Computed values

1. B4P3Sb (I-42m): PBEsol+D3(BJ) calculated band gap 0.91 eV
2. Zn2HgS3 (P2_1), Li_Hg, 1 of 4 replaced: r2SCAN lattice constant a 3.828 Å, lattice constant b 6.378 Å, lattice constant c 10.48 Å, mean distance from the doped site to its 4 nearest neighbours 2.392 Å, change in volume per atom -2.530 %
3. Sn5In7 (Pmm2): mBEEF (remark: doubtful: it includes the strain energy of another functional's geometry) formation energy 0.05 eV/atom
4. BiSn5Mg6 (C2/m), Ge_Sn (site 3 of 3), 1 of 10 replaced: LDA (remark: doubtful: it includes the strain energy of another functional's geometry) substitution energy 0.23 eV
5. SrAs2S4 (P1), neutral Cu interstitial, 35-atom cell: HSE06 calculated widest gap near the Fermi level 1.209 eV, calculated gap between filled and empty levels 0.000 eV
6. Ni7Co2Fe3 (Amm2), neutral V_Co, 24-atom simulation cell: PBEsol density of states within about 0.4 eV of the Fermi level 0.844 states/eV per atom, spin polarisation near the Fermi level -49.08 %, net spin moment of the cell 30 μB, largest spin moment on one atom 2.862 μB
7. SrPbBa2O4 (Cmmm): MACE-MPA-0 (machine-learned potential) shear modulus (Hill average) 38.71 GPa, Young's modulus (Hill average) 98.98 GPa, highest zone-centre vibration of the computed cell 390.2 cm⁻¹, Poisson's ratio (Hill average) 0.278, longitudinal speed of sound in a polycrystal 4.381 km/s, transverse speed of sound in a polycrystal 2.428 km/s
8. Au3AgSn3 (R-3): r²SCAN+SOC calculated band gap 0.00 eV
9. Ga2AlFe9 (P-3m1): LDA magnetic moment 1.68 μB/atom
10. Sr4O3F2 (C2/m): r2SCAN electron effective mass 0.51 m_e
11. Co2WSi2 (I4/mmm), (100) surface, 3.5 Å film: r2SCAN work function 4.73 eV
12. TiHf2NbC4 (R3m), (11-20) surface, 4.8 Å film: r2SCAN calculated band gap 0.00 eV
13. VNb2TaN4 (P3m1): optPBE-vdW calculated band gap 0.00 eV
14. V2Au3 (P4/nmm), (110) surface, 9.3 Å film: r2SCAN (remark: not the ground state; doubtful: the cells may be in different spin or electronic states, so their differences needn't come from the stated change) density of states within about 0.2 eV of the Fermi level 0.645 states/eV per atom, spin polarisation near the Fermi level 17.47 %
15. PbO2, (110) film, about 9 Å thick, with S for the outermost O: vdW-DF2 electron affinity 6.44 eV
16. Al5GaP3As3 (Pm), neutral V_As (site 1 of 3), 24-atom simulation cell: LDA (remark: doubtful) net spin moment of the cell 0.001 μB, largest spin moment on one atom 0.000 μB
17. RuMoWV (F-43m), (110) slab, 10.8-Å-thick slab: LDA (remark: doubtful: it includes the strain energy of another functional's geometry) surface energy 3.12 J/m2
18. RhV (P2/m): r2SCAN shortest distance between two atoms 2.488 Å
19. In4BSb5 (Cm): PBEsol density of states within about 0.4 eV of the Fermi level 0.086 states/eV per atom
20. ordered In0.6Ga0.4P (C2), (100) slab, 13.5-Å-thick slab: PBEsol surface energy 1.10 J/m2
21. ordered CrGaSe2.5S0.5 (Cm): rev-vdW-DF2 formation energy -0.56 eV/atom
22. In2Si2P3Br3, sheet: HLE16 (remark: doubtful) ionization potential 7.17 eV
23. Sc3ZnGa2 (P-3m1), Sn substituting for Ga (site 2 of 3), 1 in 12: r2SCAN substitution energy 0.22 eV
24. FeSi2 (P4/mmm), Os substituting for Fe, 1 in 8: MACE-MPA-0 (machine-learned potential) substitution energy 0.50 eV
25. Mo2WTa (Immm), (010) slab, 6.7-Å-thick slab: HSE06 calculated band gap 0.00 eV
26. Ba2SrS3 (P-3m1): SCAN hole mass (harmonic mean over directions) 0.607 m_e
27. KAt (Fm-3m): WC (remark: doubtful: it includes the strain energy of another functional's geometry) formation energy -1.41 eV/atom
28. BaSiTe3 (P-1), (100) slab, 11.3-Å-thick slab: SCAN+rVV10 (remark: doubtful: it includes the strain energy of another functional's geometry) surface energy 0.20 J/m2
29. TaIr (Pmma), Ge substituting for Ir (site 1 of 2), 1 in 12: LDA density of states within about 0.4 eV of the Fermi level 0.731 states/eV per atom
30. Hf2Pt9Ga (P4/mmm), neutral Pt-on-Hf antisite, 24-atom cell: r2SCAN mean outward shift of the defect site's first shell of neighbours 0.007 Å, largest shift of a host atom 0.153 Å
31. Ga3ZnCa (I-4m2), (100) slab, 4.2-Å-thick slab: PBEsol calculated band gap 0.00 eV
32. SnSb2Te4 (R-3m), Ru_Sb, 1 of 8 replaced: rVV10 substitution energy 0.93 eV